{"formula": "reactant complex of the gas-phase ligand exchange Sb(N(CH3)2)3 + BH3 → SbH(N(CH3)2)2 + BH2N(CH3)2", "case": "spin-zero state", "xc": "PW6B95-D3(BJ)//ωB97X-D3(BJ)", "remark": "not checked against measurements", "enthalpy relative to the separated reactants at 298 K [kJ/mol]": -161.0}
{"formula": "product complex for the gas-phase abstraction reaction TiI4 + GeH3 → TiI3 + GeH3I", "case": "multiplicity: doublet", "xc": "ωB97M-V//ωB97X-D3(BJ)", "remark": "not checked against measurements", "enthalpy relative to the separated reactants at 298 K [kJ/mol]": -143.2}
{"formula": "reactant complex of the gas-phase abstraction Ru(cymene)(chd) + OH → Ru(cyclo[C(CH(CH2)(CH3))CHCHC(CH3)CHCH])(chd) + H2O", "case": "doublet; chd: 1,3-cyclohexadiene, cymene: p-cymene", "xc": "ωB97M-V//ωB97X-D3(BJ)", "remark": "not checked against measurements", "enthalpy relative to the separated reactants at 298 K [kJ/mol]": -127.9}
{"formula": "reactant complex of the gas-phase abstraction Ni(tmeda)Cl2 + NH2 → Ni(CH3N(CH3)CH2CHN(CH3)CH3)Cl2 + NH3", "case": "doublet; tmeda: tetramethylethylenediamine", "xc": "r2SCAN-D4//ωB97X-D3(BJ)", "remark": "not checked against measurements; spin-contaminated", "enthalpy relative to the separated reactants at 298 K [kJ/mol]": -64.8}
{"formula": "GaClF2···SiCl3F product complex formed by gas-phase ligand exchange between GaF3 and SiCl4", "case": "spin-zero state", "xc": "PW6B95-D3(BJ)//ωB97X-D3(BJ)", "remark": "not checked against measurements", "enthalpy relative to the separated reactants at 298 K [kJ/mol]": -119.9}
{"formula": "intermediate of the gas-phase ligand exchange MgCp2 + AlH3 → MgHCp + AlH2Cp", "case": "S = 0, new bonds formed and old bonds not yet broken", "xc": "PBE0-D3(BJ)//ωB97X-D3(BJ)", "remark": "not checked against measurements", "enthalpy relative to the separated reactants at 298 K [kJ/mol]": -94.5}
{"formula": "initial complex formed between Ti(OH)2Br2 and H2O in the gas phase before protolytic cleavage to Ti(OH)3Br and HBr", "case": "spin-zero state", "xc": "PW6B95-D3(BJ)//ωB97X-D3(BJ)", "remark": "not checked against measurements", "enthalpy relative to the separated reactants at 298 K [kJ/mol]": -38.4}
{"formula": "the reactant complex of the gas-phase abstraction ScCp2Cl + H → ScCp2 + HCl", "case": "doublet", "xc": "PBE0-D3(BJ)//ωB97X-D3(BJ)", "remark": "not checked against measurements", "enthalpy relative to the separated reactants at 298 K [kJ/mol]": -20.9}
{"formula": "an intermediate of the gas-phase oxidative addition Ru(acac)2(CO) + HI → RuH(acac)2I(CO)", "case": "singlet, with both the old and the new bonds; acac: acetylacetonate", "xc": "PBE0-D3(BJ)//ωB97X-D3(BJ)", "remark": "not checked against measurements", "enthalpy relative to the separated reactants at 298 K [kJ/mol]": -41.9}
{"formula": "reactant complex of the gas-phase ligand exchange Pt(CH3)2(cod) + Al(C2H5)3 → Pt(C2H5)(CH3)(cod) + Al(C2H5)2(CH3)", "case": "singlet; cod: 1,5-cyclooctadiene", "xc": "PW6B95-D3(BJ)//ωB97X-D3(BJ)", "remark": "not checked against measurements", "enthalpy relative to the separated reactants at 298 K [kJ/mol]": -60.8}
{"formula": "complex between the products PtBrF5 and HF of the gas-phase PtF6 + HBr protolysis", "case": "2S+1 = 3", "xc": "PBE0-D3(BJ)//ωB97X-D3(BJ)", "remark": "not checked against measurements; strong spin-orbit coupling is left out", "enthalpy relative to the separated reactants at 298 K [kJ/mol]": -165.9}
{"formula": "initial complex formed between Al(CH3)ClF and HF in the gas phase before protolytic cleavage to AlClF2 and CH4", "case": "spin-zero state", "xc": "ωB97M-V//ωB97X-D3(BJ)", "remark": "not checked against measurements", "enthalpy relative to the separated reactants at 298 K [kJ/mol]": -52.6}
{"formula": "the reactant complex of the gas-phase oxidative addition RuH2(PF3)3 + CH3CH2I → RuH2(C2H5)I(PF3)3", "case": "singlet", "xc": "r2SCAN-D4//ωB97X-D3(BJ)", "remark": "not checked against measurements", "enthalpy relative to the separated reactants at 298 K [kJ/mol]": -109.8}
{"formula": "reactant complex of the gas-phase oxidative addition Ru(PhEt) + SiHCl3 → RuH(SiCl3)(PhEt)", "case": "triplet; PhEt: ethylbenzene", "xc": "r2SCAN-D4//ωB97X-D3(BJ) (ωB97X-V for some structures)", "remark": "not checked against measurements", "enthalpy relative to the separated reactants at 298 K [kJ/mol]": -18.0}
{"formula": "the reactant complex of the gas-phase oxidative addition IrCl(CO)2 + CH3CH2I → Ir(C2H5)ClI(CO)2", "case": "singlet", "xc": "PW6B95-D3(BJ)//ωB97X-D3(BJ)", "remark": "not checked against measurements", "enthalpy relative to the separated reactants at 298 K [kJ/mol]": -98.5}
{"formula": "the reactant complex of the gas-phase oxidative addition Ir(Me-amd)(CO)2 + CH3OH → IrH(Me-amd)(CH3O)(CO)2", "case": "singlet; Me-amd: N,N'-dimethylacetamidinate", "xc": "r2SCAN-D4//ωB97X-D3(BJ)", "remark": "not checked against measurements", "enthalpy relative to the separated reactants at 298 K [kJ/mol]": -29.0}
{"formula": "WO(CH3)Cl3···In(CH3)2Cl product complex formed by gas-phase ligand exchange between WOCl4 and In(CH3)3", "case": "spin-zero state", "xc": "r2SCAN-D4//ωB97X-D3(BJ)", "remark": "not checked against measurements", "enthalpy relative to the separated reactants at 298 K [kJ/mol]": -124.2}
{"formula": "prereaction complex for gas-phase formation of Ru(CH2CHCH2)2(NH2)2 from Ru(CH2CHCH2)2 and N2H4 by oxidative addition (OA)", "case": "spin-zero state", "xc": "ωB97M-V//ωB97X-D3(BJ)", "remark": "not checked against measurements", "enthalpy relative to the separated reactants at 298 K [kJ/mol]": -106.0}
{"formula": "reactant complex of the gas-phase oxidative addition Rh(hfac)(CO) + N2H4 → Rh(hfac)(NH2)2(CO)", "case": "singlet; hfac: hexafluoroacetylacetonate", "xc": "PBE0-D3(BJ)//ωB97X-D3(BJ)", "remark": "not checked against measurements", "enthalpy relative to the separated reactants at 298 K [kJ/mol]": -185.4}
{"formula": "intermediate of the gas-phase ligand exchange Cu(dmap)2 + SiH3N(CH3)2 → Cu(N(CH3)2)(dmap) + SiH3OCH(CH2N(CH3)2)(CH3)", "case": "doublet, with both the old and the new bonds; dmap: 1-dimethylamino-2-propoxide", "xc": "r2SCAN-D4//ωB97X-D3(BJ)", "remark": "not checked against measurements", "enthalpy relative to the separated reactants at 298 K [kJ/mol]": -33.5}
{"formula": "reactant complex of the gas-phase protolysis Sc(Me-amd)3 + H2O2 → Sc(Me-amd)2(OOH) + HMe-amd", "case": "singlet; HMe-amd: N,N'-dimethylacetamidine, Me-amd: N,N'-dimethylacetamidinate", "xc": "ωB97M-V//ωB97X-D3(BJ)", "remark": "not checked against measurements", "enthalpy relative to the separated reactants at 298 K [kJ/mol]": -60.0}
{"formula": "product complex of the gas-phase ligand exchange MoO2(acac)2 + Zn(C2H5)2 → MoO2(C2H5)(acac) + Zn(C2H5)(acac)", "case": "singlet; acac: acetylacetonate", "xc": "r2SCAN-D4//ωB97X-D3(BJ)", "remark": "not checked against measurements", "enthalpy relative to the separated reactants at 298 K [kJ/mol]": -100.6}
{"formula": "initial complex formed between Mo(NH2)Cl3 and NH3 in the gas phase before protolytic cleavage to Mo(NH2)2Cl2 and HCl", "case": "2S+1 = 3", "xc": "r2SCAN-D4//ωB97X-D3(BJ)", "remark": "not checked against measurements", "enthalpy relative to the separated reactants at 298 K [kJ/mol]": -115.3}
{"formula": "complex between the products WH2(O)2 and HCl of the gas-phase WH(O)2Cl + H2 protolysis", "case": "spin-zero state", "xc": "PW6B95-D3(BJ)//ωB97X-D3(BJ)", "remark": "not checked against measurements", "enthalpy relative to the separated reactants at 298 K [kJ/mol]": 117.1}
{"formula": "reactant complex of the gas-phase protolysis Pt(CH3)Cp(OH)2 + H2O → PtCp(OH)3 + CH4", "case": "spin-zero state", "xc": "PBE0-D3(BJ)//ωB97X-D3(BJ)", "remark": "not checked against measurements", "enthalpy relative to the separated reactants at 298 K [kJ/mol]": -46.8}
{"formula": "the product complex of the gas-phase protolysis Hf(CH3O)3F + HF → Hf(CH3O)2F2 + CH3OH", "case": "singlet", "xc": "r2SCAN-D4//ωB97X-D3(BJ)", "remark": "not checked against measurements", "enthalpy relative to the separated reactants at 298 K [kJ/mol]": -114.6}
{"formula": "intermediate of the gas-phase protolysis Co(EtCp)2 + HI → Co(EtCp)I + EtCpH", "case": "doublet, whose only reacting bonds are the old Co-C and the new H-C; EtCpH: 1-ethylcyclopentadiene", "xc": "PBE0-D3(BJ)//ωB97X-D3(BJ)", "remark": "not checked against measurements", "enthalpy relative to the separated reactants at 298 K [kJ/mol]": 24.4}
{"formula": "complex between the products Co(OOH)(CO)3 and CH3CHCH2 of the gas-phase Co(CH2CHCH2)(CO)3 + H2O2 protolysis", "case": "spin-zero state", "xc": "ωB97M-V//ωB97X-D3(BJ)", "remark": "not checked against measurements", "enthalpy relative to the separated reactants at 298 K [kJ/mol]": -13.1}
{"formula": "initial complex formed between WO(CH3O)2Cl2 and CH3OH in the gas phase before protolytic cleavage to WO(CH3O)3Cl and HCl", "case": "spin-zero state", "xc": "ωB97M-V//ωB97X-D3(BJ)", "remark": "not checked against measurements", "enthalpy relative to the separated reactants at 298 K [kJ/mol]": -58.2}
{"formula": "reactant complex of the gas-phase protolysis Ir(MeCp)(chd) + HBr → Ir(chd)Br + MeCpH", "case": "singlet; MeCpH: 1-methylcyclopentadiene, chd: 1,3-cyclohexadiene", "xc": "PW6B95-D3(BJ)//ωB97X-D3(BJ)", "remark": "not checked against measurements", "enthalpy relative to the separated reactants at 298 K [kJ/mol]": -26.1}
{"formula": "intermediate of the gas-phase ligand exchange Ru(MeCp)2 + Al(CH3)3 → Ru(MeCp)(CH3) + Al(MeCp)(CH3)2", "case": "S = 0, new bonds formed and old bonds not yet broken", "xc": "PBE0-D3(BJ)//ωB97X-D3(BJ)", "remark": "not checked against measurements", "enthalpy relative to the separated reactants at 298 K [kJ/mol]": 117.0}
{"formula": "the product complex of the gas-phase ligand exchange Ni(acac)2 + Al(CH3)2Cl → Ni(acac)Cl + Al(acac)(CH3)2", "case": "triplet; acac: acetylacetonate", "xc": "r2SCAN-D4//ωB97X-D3(BJ)", "remark": "not checked against measurements; a ground state's spin is unsure", "enthalpy relative to the separated reactants at 298 K [kJ/mol]": -142.4}